- c-boron nitride, point defect Si(B): r²SCAN closest silicon–nitrogen distance, charge state +1 1.67 Å, off-center displacement of Si (charge state +1) 0.00 Å
- ScAl7N8 (Cm), Si on Al's site, an ordered alloy, on the 4b site with 4 N neighbours at a mean 1.89 Å: HSE closest silicon–nitrogen distance, charge state 0 1.77 Å, off-center displacement of Si (charge state 0) 0.15 Å, closest silicon–nitrogen distance, charge state -1 1.84 Å, off-center displacement of Si (charge state -1) 0.40 Å
- InAl7N8 (Cm), Si on N's site, an ordered alloy, on the 2a site with 4 Al neighbours at a mean 1.94 Å: HSE closest silicon–nitrogen distance, charge state +5 1.86 Å, off-center displacement of Si (charge state +5) 1.61 Å, closest silicon–aluminum distance, charge state +1 2.32 Å, off-center displacement of Si (charge state +1) 0.17 Å, closest silicon–aluminum distance, charge state 0 2.30 Å, off-center displacement of Si (charge state 0) 0.15 Å
- YAl₃N₄ (Cm, No. 8), point defect Siᵢ, atomically ordered alloy: DD-RSH-CAM (remark: this charge state isn't settled) closest silicon–nitrogen distance, charge state -1 1.75 Å, closest silicon–nitrogen distance, charge state -2 1.71 Å